Computed values

Crystal  System  Method  Remark  Result
freestanding ZrO2 membrane with (001) faces and 4 cation layers, derived from the tetragonal P42/nmc polymorph  indexed on a 3.6 × 3.6 × 5.2 Å cell, with 2 H2O taken up on each face per 26 Å² cell  r2SCAN on r2SCAN+rVV10 geometries  the same calculation in r2SCAN+rVV10 missed its lab check; it may have no barrier to the lower form; only metastable  surface energy (mean of both faces, relative to the crystal and free H2O at 0 K) 0.03 J/m²; ΔE_ads per H2O vs. the bare slab (exothermic if negative) -1.079 eV
a free-standing (112) film of 8 cation layers cut from tetragonal (P42/nmc) HfO2  indexed on a 3.6 × 3.6 × 5.2 Å cell, with 2 H2O taken up on each face per 36 Å² cell  r2SCAN on r2SCAN+rVV10 geometries  the same calculation in r2SCAN+rVV10 missed its lab check; it may have no barrier to the lower form; only metastable  surface energy (mean of both faces, relative to the crystal and free H2O at 0 K) 0.06 J/m²
freestanding Hf0.5Zr0.5O2 membrane with (001) faces and 5 cation layers, derived from the tetragonal P42/nmc polymorph  indexed on a 3.6 × 3.6 × 5.2 Å cell, Hf and Zr in alternate planes, bare  HSE06 on r2SCAN+rVV10 geometries  not checked against measurements; it may have no barrier to the lower form; only metastable  surface energy (mean of both faces) 1.29 J/m²; relative energy with the bulk monoclinic (P21/c) phase set to zero 537.6 meV per cation; absolute difference in E_vac between the top and bottom surfaces 0.01 eV
a free-standing (010) film of 12 cation layers cut from θ (C2/m) Al2O3  indexed on a 11.8 × 2.9 × 5.6 Å cell, bare  one-shot HSE06 on r2SCAN+rVV10 orbitals and geometries  not checked against measurements  surface energy (mean of both faces) 1.72 J/m²; energy with respect to the bulk α phase (corundum structure, space group R-3c) 331.3 meV per cation
a free-standing (111) film of 6 cation layers cut from brookite (Pbca) TiO2  indexed on a 9.2 × 5.4 × 5.1 Å cell, bare  one-shot HSE06 on r2SCAN+rVV10 orbitals and geometries  not checked against measurements  surface energy (mean of both faces) 0.87 J/m²
freestanding rutile-type SnO2 (P42/mnm) nanosheet with (110) faces and a thickness of 4 cation layers  2×1 cell, with 2 × (O added as a peroxide) on each face per 43 Å² cell  r2SCAN+rVV10  not checked against measurements  surface energy (mean of both faces, relative to the crystal and free O2 at 0 K) 2.06 J/m²; ΔE vs. bulk rutile (P42/mnm) + free O2 at 0 K 690.5 meV per cation; adsorption energy per O atom as peroxide, relative to the bare film and O2 (negative if favorable) 0.729 eV; absolute difference in E_vac between the top and bottom surfaces 0.00 eV; ionisation energy minus that of the adsorbate-free film (taken from the bulk valence band edge, mean of both sides) 0.22 eV